- Pb0.933Ge0.067Se (Fm-3m), random alloy: r2SCAN+rVV10 mean nearest neighbour distances (Pb–Se) 3.07 Å, mean nearest neighbour distances (Ge–Se) 2.97 Å
- ordered In₀.₂₅Al₀.₇₅Sb (P-43m, #215), vacant antimony site: r2SCAN+rVV10 with HSE06 band edges (remark: further charges may be stable) transition level above valence band (+1/-1) 0.57 eV, transition level below conduction band (+1/-1) 0.94 eV, transition level above valence band (-1/-2) 1.34 eV, transition level below conduction band (-1/-2) 0.16 eV, transition level above valence band (-2/-3) 1.36 eV, transition level below conduction band (-2/-3) 0.14 eV